compound  case  method  remark  average Ti polar off-centering along a [Å]  average polar displacement of Ti along b [Å]  average polar shift of Ti in the c direction [Å]
perovskite CaTiO3 with 2 Nd substituting for Ca and 1 Ca vacancy per 8 formula units  lowest-energy configuration found, zero stress, Pmm2, pseudocubic axes a ≤ b ≤ c  r²SCAN+rVV10  not checked against measurements; the perovskite cell's tilts and polarity may come from its cation order; includes local shifts around the defects  0.000  0.000  0.135
In-doped anatase TiO2 with 1 In on the Ti sublattice and 1 Li at interstitial sites per 16 f.u.  lowest-energy config. found, stress = 0, SG Pm, ideal anatase axes a ≤ b  r²SCAN+rVV10  not checked against measurements; functionals give different space groups; includes local shifts around the defects  0.005  0.000  0.001
perovskite BaTiO3:Na,Ta (4 Na_Ba + 4 Ta_Ti per 8 f.u.)  Cc structure, single quasi-random supercell, no applied stress, pseudo-cubic axes a, b, c from shortest to longest  DFT-PBEsol  not checked against measurements; includes local shifts around the defects  0.039  0.076  0.076
perovskite SrTiO3:Ba,Zr (6 Ba_Sr + 6 Zr_Ti per 8 f.u.)  solid solution modeled by a single SQS, zero applied stress, Cm space group, a ≤ b ≤ c in pseudocubic notation  r²SCAN+rVV10  not checked against measurements; omits the quantum motion that keeps real SrTiO3 non-polar; includes local shifts around the defects  0.034  0.034  0.164
rutile-phase TiO2 containing 1 La and 1 V in place of Ti atoms per 16 formula units  stress-free P1 cell, most stable atomic arrangement found, axes from the ideal rutile unit cell (a ≤ b)  r²SCAN+rVV10  not checked against measurements; the rutile cell is partly reconstructed; the rutile cell can't hold a distortion that may lower it; undoped rutile TiO2 comes out much too soft; includes local shifts around the defects  0.033  0.020  0.027
(Mg + W)-doped rutile TiO2 (16-f.u. cell, Ti sites substituted with 1 Mg and 1 W)  minimum-energy configuration among those tried, full stress relaxation, space group 42, ideal-rutile a ≤ b  DFT-PBEsol  not checked against measurements; functionals disagree on how polar it is; undoped rutile TiO2 comes out much too soft; includes local shifts around the defects  0.000  0.000  0.015
anatase TiO2 with 1 In for Ti and 1 interstitial H in 16 formula units  lowest arrangement found, stress-free, space group Pm, the ideal anatase cell's axes a ≤ b  DFT (LDA)  not checked against measurements; includes local shifts around the defects  0.013  0.000  0.000
perovskite-type PbTiO3  (111)-oriented film, -2% biaxial strain, Cm, apc ≤ bpc ≤ cpc  DFT (LDA)  not checked against measurements; functionals give different space groups; one mode may be slightly unstable  0.111  0.111  0.133